Task: estimate the HSE06 on r2SCAN+rVV10 geometries result for layered hexagonal phase of ZnO with a beryllium cation fraction of 8.33%, constrained to stay flat (0 GPa, Zn44Be4O48 quasirandom supercell, single configuration) (remark: not checked against measurements).
Answer: energy relative to the wurtzite phase 154.2 meV per formula unit

Task: estimate the HSE06 on r2SCAN geometries result for an In atom (neighbours O at 2.06, 2.12, 2.15, 2.29, 2.31 and 2.45 Å; nearest metal Zn at 2.93 Å; 3.43 Å from the defect) at interstitial H (charge +1; as a hydroxyl; nearest metals Zn at 2.5 Å, Ga at 2.6 Å, In at 2.6 Å, Zn at 2.9 Å and In at 3.1 Å) in a-InGaZnO4 (cooling rate 270 K/ps) (remark: such values missed their lab check, which had only other elements; a learned potential made the glass).
Answer: ¹¹⁵In nuclear quadrupole coupling constant (C_Q) 325 MHz and electric field gradient asymmetry parameter 0.86

Q: What does transition-state theory on optB88-vdW//r2SCAN+rVV10 (no better than guessing on published processes) give for the initial uptake of RuO4 with no inhibitor on bare TiN(100) versus amorphous SiO2 with 4.1 OH per nm² (precursor at 10 Pa) (remark: r2SCAN+rVV10 missed its lab check on sticking probabilities; first steps on ideal surfaces, not a film's selectivity; one patch of a glass that a learned potential made; the limits are for a further step that takes 1 s or no time; the slab has a lower form; this approach missed its lab check on selectivity; uptake on TiN(100) may be too high)?
A: The lower limit of the base-10 logarithm of the rate of uptake on TiN(100) relative to that on SiO2 at 150 °C is 10.1, the lower limit of the base-10 logarithm of the rate of uptake on TiN(100) relative to that on SiO2 at 250 °C is 9.0, the lower limit of the base-10 logarithm of the rate of uptake on TiN(100) relative to that on SiO2 at 350 °C is 8.2, the upper bound on log10(r_TiN(100)/r_SiO2) at 150 °C is 22.2, the upper bound on log10(r_TiN(100)/r_SiO2) at 250 °C is 21.1 and the upper bound on log10(r_TiN(100)/r_SiO2) at 350 °C is 20.3.

Q: What does r2SCAN+rVV10 on rev-vdW-DF2 geometries give for an ordered monolayer of the phosphonic acid C12H27O3P (R-PO(OH)2 → RPO3H* + ½ H2, R = dodecyl) on bare Cu(100) substrate (grafting density 5.26 molecules/nm², 2 per simulation cell) (remark: not checked against measurements; a proton has passed between the heads, so the equation gives their average form)?
A: The reaction energy per molecule relative to the uncoated surface and gas-phase molecules (negative = favorable) is -2.97 eV.

Task: estimate the harmonic transition-state theory on rev-vdW-DF2 result for cleavage of nitrogen from surface-bound HCN, with CH and N both staying adsorbed, on tetragonal MoSi2(112) terminated by silicon (remark: this method missed its lab check on barriers; the surface itself rearranges).
Answer: log10 of the rate constant of the forward reaction in s⁻¹ at 200 °C 2.5, log10 of the rate constant of the forward reaction in s⁻¹ at 300 °C 4.4, log10 of the rate constant of the forward reaction in s⁻¹ at 400 °C 5.7, log10 of the backward rate constant in site⁻¹ s⁻¹ at 300 °C and unit coverages -3.5 and log10 of the reaction probability per incident gas molecule at 300 °C 0.0

Task: estimate the DD-r2SCAN result for Ti on Si's site next to a vacancy of C in 4H-SiC (space group P63mc) (on the hexagonal site of C and the quasi-cubic site of Si, net spin 1 μB at charge -1 and 0 μB at charge -2) (remark: such values missed their lab check).
Answer: emission bandwidth at 0 K for hole capture by a center of charge -2 0.39 eV

Task: estimate the CCSD(T)//PBE0-D3(BJ) result for the gas-phase reaction AlBr3(PMe3) → AlBr3 + PMe3.
Answer: bond dissociation enthalpy at 298 K 150.0 kJ/mol

Q: What does HSE06 give for wurtzite Ga0.75Sc0.25N with Lu on 16.7% of the cation sites (stress-free, one quasi-random Ga28Sc12Lu8N48 cell, single domain) (remark: not checked against measurements)?
A: The stiffness coefficient C11 is 263 GPa, the stiffness coefficient C12 is 136 GPa, the stiffness coefficient C13 is 122 GPa, the stiffness coefficient C33 is 189 GPa and the stiffness coefficient C44 is 78 GPa.

Q: What does ωB97M-V//r2SCAN+rVV10 give for a neutral In atom on Al's site in clean Al-adatom AlN(000-1)-(2×2) surface (periodic surface cell, 1.00 nm²) (remark: r2SCAN+rVV10 missed its lab check)?
A: The segregation energy from the 6th to the 2nd atomic layer, negative if favorable is -1.30 eV and the segregation energy from the sixth to the fourth atomic layer, negative if favourable is -0.05 eV.

Q: What does RPBE on r2SCAN geometries give for W diffusion via vacancies in titanium (space group #194) (on the Ti sublattice, in a pair with one Ti vacancy) (remark: the same calculation in r2SCAN missed its lab check on differences between solutes; a lower path may be missing)?
A: The Ea for diffusion, equilibrium cv is 2.58 eV and the activation energy for diffusion with a frozen-in vacancy concentration is 0.50 eV.

Task: estimate the r2SCAN+rVV10 result for a tetragonal PbZr0.5Ti0.5O3(001) thin film (space group P4mm) with silver (001) top and bottom electrodes shorted together (17 cation planes thick, ending in (Zr,Ti)O2, ordered alloy, fcc Ag strained to fit the film, abrupt single-domain model, at the interface that the polarization points away from) (remark: not checked against measurements).
Answer: Ti(film)–Ag(electrode) contacts per unit interface area 12.6 per nm², minimum Ti(film)–Ag(electrode) interatomic distance d_min 3.29 Å and average Ti–Ag contact length (Ti in the film, Ag in the electrode) 3.29 Å

Q: What does r2SCAN-D4//ωB97X-D3(BJ) give for the gas-phase dissociative ionization e⁻ + AlH2(PH3) → AlH(PH3) + H⁺ + 2 e⁻ (remark: not checked against measurements)?
A: The 0 K thermochemical threshold energy is 16.25 eV.

As measured, NiB (Cmcm) has a = 2.93 Å (oC8, on the paper's own axes).
Task: estimate the RPBE result for CrB-type nickel monoboride (setting with a shortest and b longest).
Answer: unit-cell edge length a 2.974 Å, b-axis length 7.411 Å and c-axis length 3.000 Å

Task: estimate the RPBE on r2SCAN+rVV10 geometries result for one Mg atom on free-standing pristine monolayer 1T-TiS2 (remark: the same calculation in r2SCAN+rVV10 missed its lab check).
Answer: binding strength at the deepest site, measured from the isolated atom (positive if bound) 2.12 eV and ETS − E_free atom for penetration through the sheet 0.50 eV

Q: What does HSE06 at r2SCAN's lattice give for the vacancy–H complex (V_Al–H_i) in aluminium nitride (charge 0, Cs symmetry, local vibrational mode: the highest of 3, mainly a stretch of N-H) (remark: the ground state's spin is unsure)?
A: The ω_harm is 3364 1/cm.

Q: What does rev-vdW-DF2 give for the sublimation 1/2 Sb2Cl10(s) → Cl5Sb(g) (SMILES [Cl][Sb-]1([Cl])([Cl])([Cl])[Cl+][Sb-]([Cl])([Cl])([Cl])([Cl])[Cl+]1) (crystalline molecular solid, P21/c symmetry, primitive-cell Z = 4) (remark: this method missed its lab check on differences between like compounds; this functional's sublimation energies depend on the pseudopotentials)?
A: The vibrationless sublimation energy Δ_subE at 0 K is 79.7 kJ/mol and the enthalpy of sublimation at 298 K is 74.8 kJ/mol.

Task: estimate the PBEsol with a finer k-mesh on r2SCAN+rVV10 geometries result for a shorted capacitor of polar (Pca21) Hf0.5Zr0.5O2 (001) between Mo(110) electrodes (8 cation planes thick, ordered alloy, bcc Mo strained to fit the film, abrupt single-domain model, polarization counted from cubic fluorite, with 1/2 O added for each outermost cation at its top interface, polarized away from the top interface) (remark: the same calculation in HSE06 missed its lab check).
Answer: conduction-band offset from the electrode Fermi level (P away from the interface) 1.18 eV, φBn at the interface where P points from the film into the electrode 1.17 eV, Φp (P pointing away from the interface) 2.85 eV and hole Schottky barrier height with polarization pointing toward the interface 2.86 eV

Q: What does ωB97M-V/SMD//B3LYP-D4 give for the aqueous cleavage of the Si-H bond of Si(SiH3)3-H (a cluster model of silicon) by OH⁻ (3 further explicit waters, etchant at 1 mol/L, associative path) (remark: this method missed its lab check)?
A: The Eel(reactant complex) − Eel(separated reactants) is -20.1 kJ/mol, the electronic energy of the Si–O bond-forming first transition state with respect to the separated reactants is -20.5 kJ/mol, the electronic energy of the intermediate adduct with respect to the isolated reactants is -32.9 kJ/mol, the E_elec of the Si–H cleavage/H-transfer transition state TS2 relative to the sum of the isolated reactant energies is 25.6 kJ/mol and the ΔEel(separated reactants → product complex) is -82.8 kJ/mol.

Q: What does r2SCAN+rVV10 give for pseudomorphic Ir on Fe(100) (2 monolayers)?
A: The Φ is 5.76 eV, the minimum interatomic distance between the first monolayer and substrate Fe is 2.57 Å, the Bader charge per atom in the first layer is -0.34 e, the magnitude of the topmost atomic layer's Hirshfeld magnetic moment per atom (spin only) is 0.61 Bohr magnetons and the εd − EF (top layer) is -1.88 eV.

Task: estimate the r2SCAN+SOC + Boltzmann transport with a constant mean free path result for full-Heusler Ni2TiIn (r2SCAN lattice parameters and atomic positions) (remark: the same calculation in r2SCAN missed its lab check; the lattice has imaginary phonons at 295 K in one or more functionals; the mean Hall coefficient's sign depends on the scattering that is assumed).
Answer: low-field Hall coefficient R0 at T = 295 K -0.023 ×10⁻¹⁰ m³/C

Q: What does DD-RSH-CAM give for Fe substituting for B (Fe_B) in zinc blende boron monophosphide (space group #216) (remark: less sure for a partly filled d or f shell; this method missed its lab check)?
A: The (0/1+) charge transition level above the VBM is 0.69 eV, the (0/1+) charge transition level below the CBM is 1.26 eV, the (1-/0) charge transition level above the VBM is 1.39 eV and the (1-/0) charge transition level below the CBM is 0.57 eV.

Q: What does r2SCAN+rVV10 give for the etch step (*Ge)GeF3 + HF(g) → *GeH + GeF4(g) (HF breaking the last Ge-Ge back bond; once the site has reacted with 2 HF) on hydrogen-passivated Ge(100)-2×1 surface with one hydrogen atom on each dimer atom (supercell cross-section 1.28 nm²)?
A: The Ge-F distance at the transition state (a bond that the reaction forms) is 1.96 Å, the Ge-H distance at the transition state (a bond that the reaction forms) is 1.80 Å, the fluorine–hydrogen separation in the transition state for the bond that breaks is 1.29 Å, the scissile Ge–Ge bond length in the transition-state geometry is 2.80 Å and the lower bound on the magnitude of the TS imaginary frequency is 1061 1/cm.

Q: What does rev-vdW-DF2 give for the reaction Rh(acac)3* + H* → Rh(acac)2* + Hacac* on Rh(211) (Hacac: acetylacetone (enol), acac: acetylacetonate) (remark: this method puts whole depositions too far uphill)?
A: The ΔEr (each adsorbed species calculated separately) is -2.03 eV.

Task: estimate the r2SCAN+rVV10 result for CF3 on α-cristobalite SiO2(101) with 2.4 trimethylsiloxy and 2.4 OH groups per nm² (coverage 0.61 per nm², reacted: split into C2H3F2 (with CH3 from the surface, unbound) and F (on Si), 1 C-F bond opened) (remark: not checked against measurements; one of several forms of this termination; other products may be lower).
Answer: reactive adsorption energy from the gas (negative if exothermic) -2.29 eV

Task: estimate the HSE06-D3(BJ)//r2SCAN+rVV10 result for the reaction Ru(tmm)(CO)3 → Ru(tmm)(CO)2* + CO (Ru(tmm)(CO)3 = tricarbonyl(trimethylenemethane)ruthenium) at a full inhibitor layer of butylphosphonic acid (bound by BuPO3H2 + OH* → PC4H10O3* + H2O; 5.4 per nm²) on amorphous Al2O3 with 7.2 OH/nm² (simulation cell cross-section 1.11 nm²) (remark: not checked against measurements; a structure isn't fully relaxed; a surface atom is drawn up, over an unknown barrier; from a constrained structure, not a true saddle; one patch of a glass that a learned potential made; the reference layer relaxed to a lower form; the slab has a lower form).
Answer: transition-state energy relative to the separated reactants 15.33 eV, activation energy from the adsorbed state 15.86 eV and increase in TS energy caused by the inhibitor, relative to the uninhibited surface, each at its best site 14.58 eV

Q: What does PBEsol ΔSCF on r2SCAN+rVV10 geometries give for a C atom (in C5H9N2, which has no bond to the surface; bonded to 3 H and N; C-N 1.46 Å) of reacted 1,3-dimethylimidazol-2-ylidene (turned into C5H9N2 (with H from the slab, with no bond to the surface)) on OH/H-terminated Si(100)-(2×1) (one of each per dimer, all OH on the same side of the dimer row) (coverage 0.85 × 10¹⁴ cm⁻²) (remark: other products may be lower)?
A: The binding energy Eb of the carbon 1s level with respect to the vacuum level of the surface without adsorbates (calibrated to one measured line) is 291.32 eV.

Q: What does transition-state theory with Eckart tunneling on PBE0-D3(BJ)//ωB97X-D3(BJ) give for the gas-phase reaction HfCpCl3 + SiCl(OSiH3)3 → HfCl4 + Si(OSiH3)3(cyclo[CHCHCHCHCH]) (second reactant: a molecular model of a chloride; surface modeled: silica) (remark: not checked against measurements)?
A: The log10 k at 100 °C (high-pressure limit, k in cm³ molecule⁻¹ s⁻¹) is -46.5, the log10 k at 200 °C (high-pressure limit, k in cm³ molecule⁻¹ s⁻¹) is -40.5, the log10 k at 300 °C (high-pressure limit, k in cm³ molecule⁻¹ s⁻¹) is -36.6 and the log10 k at 400 °C (high-pressure limit, k in cm³ molecule⁻¹ s⁻¹) is -33.7.

Q: What does PBEsol give for polar orthorhombic (Pca21) ZrO2 with Gd on 6.25% of the cation sites and F on 3.12% of the anion sites (stress-free, one quasi-random Zr30Gd2O62F2 cell, single domain, axis 1 the long one and 3 along the polarization as counted from fluorite) (remark: not checked against measurements)?
A: The piezoelectric coefficient e33 is -1.46 C/m², the piezoelectric coefficient e31 is -1.47 C/m², the piezoelectric coefficient e32 is -1.63 C/m², the piezoelectric coefficient e15 is -0.24 C/m² and the piezoelectric coefficient e24 is 0.80 C/m².

Task: estimate the rev-vdW-DF2 result for Nb3P (space group P42/n).
Answer: minimum Nb-Nb distance 2.614 Å and closest Nb-P contact 2.548 Å

Q: What does PBE0-D3(BJ)//ωB97X-D3(BJ) give for the post-reaction complex of the ligand exchange MoO2Br2 + AlI3 → MoO2BrI + AlBrI2 in the gas phase (total electron spin 0) (remark: not checked against measurements)?
A: The enthalpy relative to the separated reactants at 298 K is -94.9 kJ/mol.

Q: What does HSE06 give for rock-salt ZrN (space group Fm-3m) (r2SCAN structure)?
A: The ρ₀λ figure of merit in the constant-mean-free-path approximation is 6.73 ×10⁻¹⁶ Ω m².

Q: What does rev-vdW-DF2 give for layer of Si adatoms on the (321) surface of Mo (cell cross-section 1.11 nm^2)?
A: The E_f per adsorbate at 0.9 nm⁻² (average, referenced to SiH4(g) and H2(g)) is -1.80 eV, the E_f per adsorbate at 2.7 nm⁻² (average, referenced to SiH4(g) and H2(g)) is -1.80 eV, the E_f per adsorbate at 5.4 nm⁻² (average, referenced to SiH4(g) and H2(g)) is -1.74 eV, the E_f per adsorbate at 6.3 nm⁻² (average, referenced to SiH4(g) and H2(g)) is -1.60 eV, the E_f per adsorbate at 8.1 nm⁻² (average, referenced to SiH4(g) and H2(g)) is -1.43 eV and the E_f per adsorbate at 10.8 nm⁻² (average, referenced to SiH4(g) and H2(g)) is -1.26 eV.